Calculated properties

Compound  Space group  Functional  Lattice constant a [Å]  Lattice constant c [Å]  Density [g/cm³]  Mean distance to the nearest neighbour [Å]  Shortest distance from Ge to its first shell of neighbours [Å]  Longest distance from Ge to its first shell of neighbours [Å]
Ge₄Si₅Sn  No. 160  r²SCAN  3.981  49.03  4.069  2.415  2.398  2.538